Calculations on the band of the O-H stretch of hydrogen-bonded OH bonded to Si (one mode per cell) at the reacting site after the step O-Ru(C5H5)* + H2O → O-Ru(OH)* + CpH (earlier: RuCp2 binds at O-H and loses Cp as CpH) on α-cristobalite SiO2(101) slab bearing 4.9 single silanols (≡Si-OH) per square nanometer of surface (1.6 nm² per periodic cell) with r²SCAN+rVV10 (remark: such values missed their lab check in r2SCAN+rVV10; the product may have lower forms; rough for a hydrogen-bonded group) yield a Morse-estimated fundamental ν01 of 3019 cm-1.

Calculations on the band of the antisymmetric Si-Cl stretch of Cl bonded to Si (one mode per cell) at the reacting site after the step SiHCl3(g) → SiHCl2* + Cl* (at the two atoms of one dimer (bare Si and bare Si)) on otherwise Cl-covered Si(001)-2×1 (2.4 nm² cell) with r²SCAN+rVV10 (remark: the product may have lower forms) yield a wave number (harmonic) of 586 cm-1 and a ν̃_harm with H replaced by ²H of 601 cm-1.

With r2SCAN, we obtain for an O atom (bonded to 2 Ga and 1 Zn; 2.87 Å from the defect) at interstitial H (charge -1; as H on metal; nearest metals Zn at 1.6 Å, Zn at 1.7 Å, Ga at 3.2 Å, Ga at 3.2 Å and Ga at 3.5 Å) in amorphous gallium-zinc oxide (1:1 Ga:Zn) (remark: not checked against measurements; a learned potential made the glass; usually not the lowest form at this charge; includes a lasting rearrangement of the glass; without the cell's charged background, about 0.2 eV higher per unit of positive charge; with the core hole its sign may differ) an O 1s BE shift (initial state only) vs. mean O BE of the defect-free film of -0.16 eV and an initial-state chemical shift of the O 1s XPS binding energy from the same atom's defect-free value of 0.08 eV.

With B3LYP-D4/C-PCM, we obtain for the second transition state in the aqueous cleavage of the Si-C bond of Si(OH)3-CH2F (a cluster model of a low-k film, as made or after a plasma) by F⁻ (3 further explicit waters, etchant at 1 mol/L, associative path; at this point: Si-C breaks and H transfer) a r(Si–C_leaving) of 2.772 Å and an unsigned wavenumber of the imaginary mode of 395 cm-1.

Calculations on an N atom (in C2H6N; bonded to 2 C, and to Ti of the surface) of the adsorbed product of the step Sn(NMe2)4 → Sn(NMe2)3* + NMe2* on clean TiN(100) (0.86 nm⁻² coverage) with r²SCAN ΔSCF on r²SCAN+rVV10 geometries (remark: not checked against measurements; the product may have lower forms; the hole is probably overscreened in this small cell) yield a vacuum-referenced N 1s binding-energy shift (using the adsorbate-free surface work function) relative to N bonded to 2 C and Sn in gaseous Sn(NMe2)4 of -2.72 eV and a final-state (screening) part of the N 1s shift (relative to N bonded to 2 C and Sn in gaseous Sn(NMe2)4, after adding the adsorbate-free surface's work function) of -2.00 eV.

With LAK on r²SCAN geometries, we obtain for a Ga atom (bonded to 5 O; 3.31 Å from the defect) at an O vacancy holding one H (charge -1; as H on metal; the missing O was bonded to 3 Ga; nearest metals Ga at 1.7 Å, Ga at 1.8 Å, Ga at 2.2 Å, Zn at 2.9 Å and Ga at 3.1 Å) in amorphous gallium-zinc oxide (2:1 Ga:Zn) (remark: such values missed their lab check; a learned potential made the glass; metals trap two of the electrons) a quadrupole interaction constant C_Q of the ⁷¹Ga nucleus of 10.3 MHz.

With r²SCAN+rVV10, we obtain for Ti(NMe2)4 adsorbed on chlorinated rutile TiO2(110), with 2.6 terminal Cl and 2.6 bridging Cl per nm² (undissociated, 0.87 molecules/nm²) (remark: the gap nearly closes, so it's sensitive to the cell and method) a shortest bond from adsorbate H to surface Ti of 2.54 Å and a largest Δd(Ti-N) on adsorption of 0.066 Å.

Calculations on a Cl atom (bonded to Al) of intact adsorbed AlCl3 on Al2O3 (amorphous, bare surface) (0.90 nm⁻² coverage) with HSE06 ΔSCF on r²SCAN+rVV10 geometries (remark: not checked against measurements; one small patch, and a learned potential made the glass; partly dissociated, with a bond stretched by over 18%; a bond of the surface opens) yield a ΔBE(Cl 2p3/2) vs. Cl bonded to Al in AlCl3(g) of -1.50 eV.

With r²SCAN ΔSCF, we obtain for a Zn atom (neighbours O at 1.86, 1.98, 2.05 and 2.12 Å; nearest metal Ga at 2.50 Å; 2.67 Å from the defect) at an O vacancy (charge +2; the missing O was bonded to 1 Ga and 2 Zn; nearest metals Zn at 2.0 Å, Zn at 2.7 Å, Ga at 2.7 Å, Zn at 2.8 Å and Zn at 3.0 Å) in amorphous gallium-zinc oxide (1:5 Ga:Zn) (remark: not checked against measurements; a learned potential made the glass; includes a lasting rearrangement of the glass; without the cell's charged background, about 0.2 eV higher per unit of positive charge) a zinc 2p core-level binding energy minus its mean value in the film without defects of 0.52 eV.

With ωB97X-D3(BJ), we obtain for gaseous W((CH3)3CN)2(N(CH3)2)(SiH3) a dipole moment μ of 2.73 D.

Calculations on the CO⁺ + Cr(CO)3(OH2) + 2e⁻ fragmentation channel of gas-phase Cr(CO)4(OH2) under electron impact with B2GP-PLYP-D3(BJ)//ωB97X-D3(BJ) (remark: not checked against measurements) yield a thermodynamic threshold energy at 0 K of 15.79 eV.

Calculations on an O atom (bonded to 3 In and 1 Zn; 2.38 Å from the defect) at interstitial H (charge -1; as a hydroxyl; nearest metals Zn at 2.3 Å, In at 2.5 Å, Ga at 2.8 Å, In at 3.0 Å and Zn at 3.2 Å) in amorphous In-Ga-Zn oxide (In:Ga:Zn = 5:1:6) with r2SCAN (remark: such values missed their lab check; a learned potential made the glass; it may ionize in a larger cell; metals trap two of the electrons, and in HSE06 such forms are almost never as stable as charge +1; includes a lasting rearrangement of the glass) yield a C_Q(¹⁷O) of 1.99 MHz and an EFG asymmetry parameter η of 0.79.

With HSE06, we obtain for oxygen interstitial near the heterointerface of an amorphous ZrO2 film on amorphous Al2O3 (depth 0.2 Å in a-Al2O3 from interface 2, q = 0: 1 Al, 1 O and 2 Zr neighbours, q = -2: 1 Al and 2 Zr neighbours) (remark: one site in one model; a metastable level; not converged with the cell's size; this method missed its lab check) a -1/-2 trap level above the valence band edge of amorphous ZrO2 of 1.76 eV, a (-1/-2) charge transition level below the CBM of amorphous ZrO2 of 3.30 eV, a -1/-2 trap level above the valence band edge of amorphous Al2O3 of 1.37 eV and a (-1/-2) charge transition level below the CBM of amorphous Al2O3 of 4.07 eV.

Calculations on an O atom (bonded to 1 In and 3 Zn at 1.88 to 2.15 Å) in amorphous indium-zinc oxide (1:5 In:Zn) (quenched sample no. 4, free of defects) with r²SCAN with semicore states (remark: such values missed their lab check; a learned potential made the glass; the sign means little, as η is near 1) yield a C_Q(¹⁷O) of -1.95 MHz.

With r²SCAN+rVV10, we obtain for CO on hexagonal La2O3(0001) fluorinated to 15.0 F per nm² (undissociated, 0.83 molecules/nm²) (remark: one of several forms of this termination; the surface is metastable, as it has a lower form) a slab deformation energy of 0.01 eV, an energy cost of distorting the adsorbate from its free geometry to its adsorbed geometry of 0.00 eV, an adsorbate-surface interaction energy E_int at the adsorbed geometry of -0.35 eV, a dispersion component of the adsorption energy from the nonlocal correlation functional of -0.09 eV, a change in zero-point energy upon adsorption of 0.04 eV and an ω_max of the adsorbate (harmonic) of 2233 cm-1.

Calculations on the first transition state in the aqueous cleavage of the Si-N bond of Si(NH2)(OH)2-N(SiH3)2 (a cluster model of silicon nitride) by H2F3⁻ (3 further explicit waters, etchant at 1 mol/L, associative path; at this point: Si-F forms) with ωB97M-V/SMD//B3LYP-D4 yield a Wiberg index of the scissile Si–N bond to the leaving group of 0.77, an IAO partial charge of the central Si of 1.84 e, an IAO charge on the leaving N of -1.32 e and a Si-F Wiberg bond order (forming bond) of 0.19.